Formula  Symmetry  Functional  Longitudinal sound speed in the polycrystalline material [km s⁻¹]  Shear sound speed (polycrystalline) [km s⁻¹]  ΘD (elastic) [K]
SnAu4Mg3  No. 229  PET-OMat-S (machine-learned potential)  3.254  1.539  193.2
TiCa6S8  No. 225  PET-OMat-S (machine-learned potential)  6.209  3.675  420.3